Calculations on the band of the Si-O stretch of OH bonded to Si (mixed with the motion of the slab's own bonds; bend of OH bonded to Si; the higher in wavenumber of 2 such; 5 modes per cell) at the reacting site before the step Sn-O-H* + HfCl4 → Sn-O-HfCl3* + HCl (earlier: SnCl4 binds at O-H and loses Cl as HCl, then H2O replaces the grafted group's Cl with OH, releasing HCl (three times)) on α-cristobalite SiO2(101) with 4.9 single silanols per nm² (1.6 nm² cell) with r2SCAN+rVV10 yield a mean bond distance of the stretching bonds of 1.618 Å, a Cartesian interatomic force constant along the bond of 28.2 eV/Å² and a weight of the assigned motion in the band of 60 %.